DFT results

- (1 0 1)-oriented tetragonal YRu4B4 surface [#142], B-terminated, with Ru beneath: r2SCAN displacement of surface boron atoms away from the middle of the slab -0.27 Å
- (0 0 1)-oriented tetragonal Sr2CuFeO3S surface [#129], terminated by a half layer of Cu, with S beneath: r2SCAN displacement of surface copper atoms away from the middle of the slab -0.56 Å
- Sr6Co(CN2)2N3 [P21212], (010) surface, ending in half a plane of N over C: r2SCAN displacement of surface nitrogen atoms away from the middle of the slab -0.54 Å
- (2 2 1)-oriented orthorhombic Mn5Fe3 surface [#65], Mn5Fe3-terminated, with Mn5Fe3 beneath: r2SCAN displacement of surface iron atoms away from the middle of the slab -0.08 Å
- (1 0 1)-oriented tetragonal SrRu2P2 surface [#139], P-terminated, with Ru beneath: r2SCAN displacement of surface phosphorus atoms away from the middle of the slab -0.02 Å
- (01-12)-oriented rhombohedral Pt4B surface [#166], terminated by 2 Pt, with Pt2B beneath: r2SCAN displacement of surface platinum atoms away from the middle of the slab -0.16 Å
- (0 1 0)-oriented orthorhombic CuInS2 surface [#33], S-terminated, with CuIn beneath: r2SCAN displacement of surface sulfur atoms away from the middle of the slab -0.01 Å
- (0 1 0)-oriented alpha-MnMoO4 surface, terminated by 2 O (out of 6 O), with Mn, a half layer of Mo, 4 O (out of 6 O) and Mn2Mo2O4 beneath: r2SCAN+U displacement of surface oxygen atoms away from the middle of the slab -0.01 Å
- (1 0 0)-oriented monoclinic C14H16Ag2F6N6O8S2 surface [#12], terminated by 2 H, with 2 C and ON2 beneath: r2SCAN+rVV10 displacement of surface hydrogen atoms away from the middle of the slab -0.02 Å
- (0 1 0)-oriented MnSiO3 clinopyroxene surface, MnO2-terminated, with Mn beneath: r2SCAN+U displacement of surface oxygen atoms away from the middle of the slab -0.05 Å, displacement of surface manganese atoms away from the middle of the slab -0.22 Å
- (1 0 0)-oriented perovskite YTiO3 surface [#62], terminated by 2 O, with Y beneath: r2SCAN displacement of surface oxygen atoms away from the middle of the slab -0.22 Å
- (0 1 1)-oriented m-LaVO4 surface, O-terminated, with O and LaV beneath: r2SCAN displacement of surface oxygen atoms away from the middle of the slab -0.06 Å
- (1 1 0)-oriented cubic La21Mn8C12Bi7 surface [#225], terminated by 2 Bi, with 2 La and 4 La beneath: r2SCAN displacement of surface bismuth atoms away from the middle of the slab -0.29 Å
- (0 0 1)-oriented monoclinic Na3HoCl6 surface [#14], NaCl-terminated, with Cl beneath: r2SCAN+rVV10 displacement of surface chlorine atoms away from the middle of the slab 0.09 Å, displacement of surface sodium atoms away from the middle of the slab -0.47 Å
- (2 0 -1)-oriented monoclinic Pd2RhTe4 surface [#12], Te-terminated, with Pd beneath: r2SCAN displacement of surface tellurium atoms away from the middle of the slab -0.03 Å
- (1 1 0)-oriented tetragonal PtHg2 surface [#123], terminated by a half layer of Hg, with Pt beneath: r2SCAN displacement of surface mercury atoms away from the middle of the slab 0.49 Å
- Mg2Rh [I4/mmm], (101) surface, ending in Mg over Rh: r2SCAN displacement of surface magnesium atoms away from the middle of the slab 0.22 Å
- K4Fe2O5 [P21/c], (100) surface, ending in K over O: r2SCAN+U displacement of surface potassium atoms away from the middle of the slab -0.04 Å
- (0 0 1)-oriented monoclinic Ba2BS6 surface [#14], Ba-terminated, with S and S beneath: r2SCAN+rVV10 displacement of surface barium atoms away from the middle of the slab -0.44 Å
- (4 0 -1)-oriented monoclinic CoV2Se4 surface [#12], terminated by Co0.5Se0.5 (out of CoSe2), with a half layer of V, a half layer of Se, a half layer of Se, a half layer of V, Co0.5Se1.5 (out of CoSe2) and V beneath: r2SCAN displacement of surface cobalt atoms away from the middle of the slab -0.38 Å, displacement of surface selenium atoms away from the middle of the slab 0.02 Å
- AgInSbS4 [Imma], (101) surface, ending in half a plane of Sb over Ag: r2SCAN displacement of surface antimony atoms away from the middle of the slab -0.25 Å
- IrSn2 [Fm-3m], (111) surface, ending in Sn over Ir: r2SCAN displacement of surface tin atoms away from the middle of the slab -0.06 Å
- (10-10)-oriented hexagonal BaPd3Cu2 surface [#191], terminated by a half layer of BaPd, with Cu beneath: r2SCAN displacement of surface barium atoms away from the middle of the slab -0.32 Å, displacement of surface palladium atoms away from the middle of the slab -0.18 Å
- MnP-type IrSi [Pnma], (100) surface, ending in half a plane of Ir over Si: r2SCAN displacement of surface iridium atoms away from the middle of the slab -0.15 Å
- (1 0 2)-oriented tetragonal Er2RuIn surface [#123], Er-terminated, with RuIn beneath: r2SCAN displacement of surface erbium atoms away from the middle of the slab 0.24 Å
- (1 0 1)-oriented β-TiFeH surface [#51], terminated by a half layer of Ti2H, with Fe beneath: r2SCAN displacement of surface titanium atoms away from the middle of the slab -0.24 Å, displacement of surface hydrogen atoms away from the middle of the slab 0.08 Å
- (1 0 1)-oriented tetragonal ZrCuSn2 surface [#129], Sn-terminated, with CuSn beneath: r2SCAN displacement of surface tin atoms away from the middle of the slab -0.19 Å
- CrBO3 [R-3c], (01-18) surface, ending in O over CrBO: r2SCAN+U displacement of surface oxygen atoms away from the middle of the slab 0.03 Å
- (1 0 0)-oriented ullmannite-type PdSbS surface, SbS-terminated, with Pd beneath: r2SCAN displacement of surface sulfur atoms away from the middle of the slab -0.06 Å, displacement of surface antimony atoms away from the middle of the slab 0.02 Å
- (1 1 1)-oriented cubic Ba2InIrO6 surface [#225], terminated by a half layer of In, with BaO3 beneath: r2SCAN displacement of surface indium atoms away from the middle of the slab 0.15 Å
- Na2(NH3)2B12H12 [P-3m1], (01-11) surface, ending in half a plane of H over half a plane of H and H2B: r2SCAN+rVV10 displacement of surface hydrogen atoms away from the middle of the slab -0.02 Å
- (1 0 1)-oriented tetragonal AgRuO4 surface [#88], Ag-terminated, with O beneath: r2SCAN displacement of surface silver atoms away from the middle of the slab -0.30 Å